Calculated properties

According to r2SCAN, rock salt LuN has an electron density of states mass of 0.52 m_e, an effective density of conduction states at 300 K of 9.5e+18 per cm³, a hole mass of 0.45 m_e, a hole density of states mass of 1.0 m_e, an effective density of valence states at 300 K of 2.7e+19 per cm³ and a distance to the next valence band of 0.00 eV.

At the r2SCAN+rVV10 level, BiIPo (P3m1) shows an electron density of states mass of 0.22 m_e, an effective density of conduction states at 300 K of 2.5e+18 per cm³, a distance to the next conduction band of 0.76 eV, a hole mass of 0.53 m_e, a hole density of states mass of 0.99 m_e and an effective density of valence states at 300 K of 2.5e+19 per cm³.

According to r2SCAN+rVV10, Y2GeCl2 (R-3m) has an electron density of states mass of 1.7 m_e, an effective density of conduction states at 300 K of 5.5e+19 per cm³, a distance to the next conduction band of 2.05 eV, a hole mass of 1.0 m_e, a hole density of states mass of 2.5 m_e and an effective density of valence states at 300 K of 9.7e+19 per cm³.

According to r2SCAN+U, MnO$_{6}$Sb$_{2}$ (P321) has an electron density of states mass of 0.20 m_e, an effective density of conduction states at 300 K of 2.2e+18 per cm³, a distance to the next conduction band of its spin of 2.50 eV, a distance to the conduction bottom of the other spin of 0.09 eV, a hole mass of 9.0 m_e and a hole density of states mass of 6.0 m_e.